First-principles data

1. Hf<sub>3</sub>MoC<sub>4</sub> in I4/mmm: RPA@r2SCAN formation energy -0.76 eV atom⁻¹
2. LiCuAg<sub>3</sub>Zn<sub>4</sub> in Imm2, +1.5% isotropic strain within the (010) plane: GAM average volume per atom 16.6 Å3/atom
3. Sr<sub>2</sub>Cu<sub>2</sub>Al in R-3m, +2.4% isotropic strain within the (0001) plane: HSEsol calculated bandgap 0.00 eV
4. CuAgIrBr<sub>6</sub> in R3, +2.4% isotropic strain within the (0001) plane: HSE06+D3(BJ) maximum site-projected spin moment 0.340 Bohr magnetons
5. La<sub>2</sub>Fe<sub>2</sub>Al<sub>2</sub>C in C2/m: r2SCAN meta-GGA average volume per atom 19.0 Å3/atom
6. V<sub>4</sub>PbSiN<sub>2</sub> in P2/m: DFT (PBEsol) Θ<sub>D</sub> (elastic) 354.2 K
7. PbS in Amm2, +1.5% biaxial strain in the (001) plane: PET-OMAD-S (machine-learned potential) (remark: doubtful: it relaxed to a cell whose proportions differ from the given one's by over 8%) strain-induced change in total energy 1.068 meV atom⁻¹, mean in-plane normal stress in the tension-positive convention 0.383 GPa
8. C<sub>4</sub>H<sub>4</sub>GaI<sub>3</sub>N<sub>2</sub> in P-1, biaxially strained by -3.6% in the (010) plane, cell otherwise fixed: r2SCAN+D4 (remark: doubtful) electron band mass 4.18 m₀
9. Ti<sub>3</sub>AuIn<sub>2</sub> in P4/mmm, -3% isotropic strain within the (001) plane: r2SCAN meta-GGA near-Fermi-level density of states (DOS, window half-width ≈ 0.2 eV) 0.898 states/eV per atom, mean in-plane normal stress in the tension-positive convention -4.744 GPa
10. Y<sub>4</sub>Pd<sub>2</sub>ZnGa in R-3m: PBEsol+DMFT maximum PM-phase persistent d-shell moment 0.022 Bohr magnetons, maximum instantaneous local moment of a d shell 0.755 Bohr magnetons, quasiparticle mass enhancement 1/Z 1.006
11. BaSr2Ti3O9 in P-3m1, +1.6% uniaxial strain along [11-20]: rigid-ion Morse (force field) strain-induced change in total energy 2.329 meV atom⁻¹, uniaxial stress (+ tensile, − compressive) 3.762 GPa
12. AuSnSb in P2<sub>1</sub>3: DFT (PBEsol) near-Fermi-level density of states (DOS, window half-width ≈ 0.4 eV) 0.411 states/eV per atom
13. CO2 in P42/mnm, at 1.5 GPa: HSE06+D3(BJ) electron band mass 0.74 m₀
14. K<sub>2</sub>PdO<sub>2</sub> in Cmc2<sub>1</sub>: r2SCAN meta-GGA directionally averaged hole effective mass (harmonic mean) 2.588 m₀, median photon energy hν for optical transitions 5.896 eV
15. Hf<sub>3</sub>ScBi<sub>2</sub> in P-4m2: DFT (PBEsol) formation energy -0.15 eV atom⁻¹
16. Na<sub>2</sub>Zn<sub>2</sub>BiAs in P-4m2: SevenNet-l3i5 (machine-learned potential) formation energy -0.19 eV atom⁻¹
17. CrRh4NiGa2 in P4/mmm: TASK total magnetic moment per atom 0.62 Bohr magnetons per atom
18. BiTe in Fm-3m, +1.5% isotropic strain within the (001) plane: PBEsol+SOC near-Fermi-level density of states (DOS, window half-width ≈ 0.2 eV) 0.570 states/eV per atom, mean Fermi velocity ⟨v<sub>F</sub>⟩ 10.28 10⁵ m/s
19. Ba<sub>5</sub>V<sub>5</sub>O<sub>14</sub> in P-3m1, at 4 GPa: DFT (PBEsol) total magnetic moment per atom 0.21 Bohr magnetons per atom
20. K2NiF4-type Ca2GeO4 in I4/mmm: SCAN strong-absorption onset (α = 10 μm⁻¹) 5.250 eV, reflectance R at λ = 589 nm 10.46 %, refractive index at a wavelength of 589 nm 1.956, extinction coefficient k at 589 nm 0.000, refractive index at a wavelength of 193 nm 2.517, extinction coefficient k at 193 nm 0.408
21. In<sub>4</sub>SnC<sub>2</sub>Se in P-6m2: r2SCAN meta-GGA lattice constant a 3.585 Å, unit-cell parameter c 13.74 Å, volumetric mass density 7.395 g/cm³, mean nearest-neighbor separation 2.559 Å
22. Be3Cd3SeTe5 in P3m1: DFT (PBEsol) directionally averaged hole effective mass (harmonic mean) 0.319 m₀, Voigt–Reuss–Hill shear modulus 21.37 GPa, VRH-averaged elastic modulus E 56.05 GPa, single-crystal elastic constant C11 74.39 GPa, single-crystal elastic constant C12 32.85 GPa
23. PbCoS<sub>2</sub> in P4/nmm: WC near-Fermi-level density of states (DOS, window half-width ≈ 0.2 eV) 0.762 states/eV per atom, spin polarization around the Fermi energy -24.82 %, maximum site-projected spin moment 0.434 Bohr magnetons
24. TiV<sub>2</sub>Mn in Fm-3m, same cell size and shape as TiV<sub>2</sub>Mo: r2SCAN meta-GGA (remark: doubtful) total magnetic moment per atom 0.75 Bohr magnetons per atom
25. N-Nb<sub>2</sub>O<sub>5</sub>: optB86b-vdW electron band mass 0.65 m₀; vs measured: Nb2O5 (α): electron mass 4 m_e (oxygen-deficient, n-type, Seebeck effect)
26. ScSb in P2<sub>1</sub>3: PET-OMat-S (machine-learned potential) Voigt–Reuss–Hill shear modulus 41.39 GPa, VRH-averaged elastic modulus E 103.0 GPa, single-crystal elastic constant C11 133.4 GPa, single-crystal elastic constant C12 33.92 GPa, single-crystal elastic constant C44 36.58 GPa, ν<sub>VRH</sub> 0.244
27. W<sub>4</sub>Se<sub>5</sub>S<sub>3</sub> in Cm: rev-vdW-DF2 formation energy -0.71 eV atom⁻¹
28. FeTe in Fm-3m, same cell size and shape as GaTe: AM05 near-Fermi-level density of states (DOS, window half-width ≈ 0.2 eV) 2.905 states/eV per atom, mean Fermi velocity ⟨v<sub>F</sub>⟩ 1.629 10⁵ m/s, spin polarization around the Fermi energy -80.76 %, maximum site-projected spin moment 3.103 Bohr magnetons; vs measured: unstrained FeTe (P4/nmm): ordered moment 2 μB (for Fe, approximate, slightly off-stoichiometric)
29. NiRu in Pm-3m: DFT (PBEsol) volumetric mass density 11.12 g/cm³, mean nearest-neighbor separation 2.493 Å, lattice constant a 2.878 Å, Ru-site bond length averaged over the 8 nearest neighbours 2.493 Å
30. CuMnO<sub>2</sub> in P-1, uniaxially strained by +1% along [100]: r2SCAN meta-GGA electron band mass 1.03 m₀
31. CuInTe<sub>2</sub> in I-42d, -1% isotropic strain within the (001) plane: DFT (PBEsol) strain-induced change in total energy 1.192 meV atom⁻¹, mean in-plane normal stress in the tension-positive convention -0.616 GPa
32. C<sub>3</sub>H<sub>12</sub>InN in R3m: MVS electron band mass 1.37 m₀